Calculated properties

DFT (PBE) gives a two-dimensional crystal of SiGeAsP an alloy formation energy referenced to the corresponding Ge$_{2}$AsP and Si$_{2}$AsP sheets of 6.978 meV per atom.
DFT (PBE) gives a two-dimensional crystal of Si$_{5}$GeAs$_{3}$P$_{3}$ an alloy formation energy referenced to the corresponding Ge$_{2}$AsP and Si$_{2}$AsP sheets of 10.36 meV per atom.